{"compound": "Ba2ZnO3(001) (C2/c) on GaAs(100) (F-43m)", "method": "r2SCAN+rVV10 with HSE06 band edges", "valence band offset Ev(Ba2ZnO3) − Ev(GaAs) [eV]": -2.55, "conduction band offset Ec(Ba2ZnO3) − Ec(GaAs) [eV]": 0.609}
{"compound": "Pm-3m BaSnO3(110) on Amm2 KNbO3(010), fit 2", "method": "r2SCAN+rVV10 with HSE06 band edges", "valence band offset Ev(BaSnO3) − Ev(KNbO3) [eV]": -0.0226, "conduction band offset Ec(BaSnO3) − Ec(KNbO3) [eV]": -0.729}
{"compound": "Be3Ga8GeSi2B2As16", "space_group": "P-4", "method": "r²SCAN", "V/N [A^3/atom]": 20}
{"compound": "YScO3(110) (Pnma) on La4Ti3O12(0001) (R-3)", "method": "r2SCAN+rVV10", "interfacial work of separation [J/m²]": 2.01, "shortest film–substrate distance [Å]": 2.26, "interfacial dipole energy [eV]": 0.603}
{"compound": "P42/mnm MgF2(100) on P-421m AgYTe2(100)", "method": "r2SCAN+rVV10 with HSE06 band edges", "valence band offset Ev(MgF2) − Ev(AgYTe2) [eV]": -6.37, "conduction band offset Ec(MgF2) − Ec(AgYTe2) [eV]": 1.82}
{"compound": "melilite-type Al2Sr2SiO7", "method": "r²SCAN", "magnetic moment [μB/atom]": 0.0}
{"compound": "YH2(111) (Fm-3m) on BN(0001) (P63/mmc)", "method": "r2SCAN+rVV10", "shortest film–substrate distance [Å]": 2.95, "interfacial dipole energy [eV]": 0.479}
{"compound": "MgO(100) (Fm-3m) on GeSb2Te4(0001) (R-3m)", "method": "r2SCAN+rVV10", "interfacial work of separation [J/m²]": 0.323, "shortest film–substrate distance [Å]": 3.38, "interfacial dipole energy [eV]": -0.0824}
{"compound": "ZnS(110) (F-43m) on Mg2Ge(110) (Fm-3m)", "method": "r2SCAN+rVV10", "interfacial work of separation [J/m²]": 0.722, "shortest film–substrate distance [Å]": 2.40, "interfacial dipole energy [eV]": 0.493}
{"compound": "Zr2Se(010) (Pnnm) on CaZn2As2(0001) (P-3m1)", "method": "r2SCAN+rVV10", "remark": "this method failed a lab check: work of separation", "interfacial work of separation [J/m²]": 1.69}
{"compound": "Ni3Sn4(100) (C2/m) on InGaO3(10-12) (P63/mmc)", "method": "r2SCAN+rVV10", "shortest film–substrate distance [Å]": 1.78, "interfacial dipole energy [eV]": -1.74}
{"compound": "CaSnF6(01-12) (R-3) on CaF2(110) (Fm-3m)", "method": "r2SCAN+rVV10", "interfacial work of separation [J/m²]": 0.659, "shortest film–substrate distance [Å]": 2.13, "interfacial dipole energy [eV]": 1.27}
{"compound": "SrTiO3(110) (Pm-3m) on KErS2(10-14) (R-3m)", "method": "r2SCAN+rVV10 with HSE06 band edges", "remark": "4f levels left out", "valence band offset Ev(SrTiO3) − Ev(KErS2) [eV]": -2.04, "conduction band offset Ec(SrTiO3) − Ec(KErS2) [eV]": -1.91}
{"compound": "Cd6OS5", "space_group": "P-4m2, no. 115", "method": "r2SCAN+rVV10", "modulus of elasticity in shear [GPa]": 15, "tensile modulus [GPa]": 43}
{"compound": "Pnma SrRuO3(100) on Cmc21 Sr2Nb2O7(010)", "method": "r2SCAN+rVV10 with HSE06 band edges", "remark": "this method failed a lab check: a barrier's change between two metals on one substrate", "ΦBn [eV]": 0.166, "ΦBp [eV]": 3.89}
{"compound": "aluminum orthotantalate (AlTaO4)", "space_group": "Pbcn, no. 60", "method": "HSE", "calculated Eg (direct) [eV]": 5.03}
{"compound": "Ta2Ti2CuSr2NaO12", "space_group": "P42/n, no. 86", "system": "(100) face", "method": "r²SCAN", "remark": "may be polar", "surface energy [J/m²]": 1.2}
{"compound": "Fm-3m NaF(100) on Pbam Ca2SnO4(010), fit 2", "method": "r2SCAN+rVV10 with HSE06 band edges", "valence band offset Ev(NaF) − Ev(Ca2SnO4) [eV]": -2.36, "conduction band offset Ec(NaF) − Ec(Ca2SnO4) [eV]": 2.00}
{"compound": "LaOBr(001) (P4/nmm) on GeTe(11-20) (R3m), lattice match 2", "method": "r2SCAN+rVV10 with HSE06 band edges", "valence band offset Ev(LaOBr) − Ev(GeTe) [eV]": -3.11, "conduction band offset Ec(LaOBr) − Ec(GeTe) [eV]": 1.21}
{"compound": "ZrTi2W2AlC4", "space_group": "P63/mmc", "method": "r²SCAN", "calculated density [g/cc]": 8.78, "E_coh per atom [eV atom⁻¹]": 7.11, "total density of states (TDOS) at EF [per eV per atom]": 0.34}
{"compound": "Au(111) (Fm-3m) deposited on SrZnF4(101) (I41/a)", "method": "r2SCAN+rVV10 with HSE06 band edges", "remark": "this method failed a lab check: a barrier's change between two metals on one substrate", "ΦBn [eV]": 3.61, "ΦBp [eV]": 4.04}
{"compound": "CrB(010) (Cmcm) deposited on MgO(100) (Fm-3m)", "method": "r2SCAN+rVV10 with HSE06 band edges", "remark": "this method failed a lab check: a barrier's change between two metals on one substrate", "ΦBn [eV]": 2.46, "ΦBp [eV]": 4.24}
{"compound": "NaF(100) (Fm-3m) on LaOF(001) (P4/nmm)", "method": "r2SCAN+rVV10 with HSE06 band edges", "valence band offset Ev(NaF) − Ev(LaOF) [eV]": -3.09, "conduction band offset Ec(NaF) − Ec(LaOF) [eV]": -0.647}
{"compound": "CdSe(110) (F-43m) on MgB7(001) (Imma), lattice match 2", "method": "r2SCAN+rVV10 with HSE06 band edges", "valence band offset Ev(CdSe) − Ev(MgB7) [eV]": 0.229, "conduction band offset Ec(CdSe) − Ec(MgB7) [eV]": -0.534}